- ZrAuZn2 in #225: r²SCAN density of states within about 0.2 eV of the Fermi level 0.467 states/eV per atom, mean Fermi velocity 4.819 10⁵ m/s, Drude plasma energy (mean over directions) 4.610 eV, resistivity times mean free path, ρλ (mean over directions) 12.87 10⁻¹⁶ Ω m²
- LaPtI in P-3m1, +0.75% biaxial strain in the (0001) plane: MACE-MPA-0+D3(BJ) (machine-learned potential) volume 32.2 Å³ per atom
- HfCuAg in I4mm: BEEF-vdW resistivity times mean free path, ρλ (in the basal plane) 14.33 10⁻¹⁶ Ω m², resistivity times mean free path, ρλ (along c) 37.68 10⁻¹⁶ Ω m²
- ScPtAl in #189: PET-MAD-S 1.6 (machine-learned potential) (remark: without LO-TO splitting) highest zone-center phonon 323 cm⁻¹
- CuCoO2 delafossite: r²SCAN (remark: doubtful: two programs disagree under PBEsol) mean distance from the Cu site to its 2 nearest neighbours 1.845 Å
- LiLaScCd in #216: DFT-LDA formation energy -0.06 eV per atom
- ordered In0.25Ga0.75As in #38: GFN1-xTB (tight binding) volume 25.7 Å³ per atom
- CaAgCu in #129, in the CaMgCu lattice: GGA-PBEsol density of states within about 0.2 eV of the Fermi level 0.475 states/eV per atom, Drude plasma energy (mean over directions) 4.439 eV, Drude plasma energy (in the basal plane) 5.025 eV, Drude plasma energy (along c) 2.936 eV, resistivity times mean free path, ρλ (mean over directions) 17.90 10⁻¹⁶ Ω m², resistivity times mean free path, ρλ (in the basal plane) 14.15 10⁻¹⁶ Ω m²
- AgSn5 in #65: DFT-LDA volume 24.2 Å³ per atom
- Mn2CoGe in F-43m, -1.5% uniaxial strain along [001]: r²SCAN lowest optical phonon at the zone centre (negative if imaginary) 154.1 cm⁻¹
- NaAu3ZrSe4 in #215: GGA-PBEsol shear modulus (Hill average) 12.13 GPa, Young's modulus (Hill average) 33.42 GPa, elastic constant C11 71.69 GPa, elastic constant C12 32.78 GPa, elastic constant C44 8.75 GPa, Poisson's ratio (Hill average) 0.378
- WPt2 in #71, under biaxial strain of +3% in the (001) plane: r²SCAN (remark: without LO-TO splitting) highest zone-center phonon 189 cm⁻¹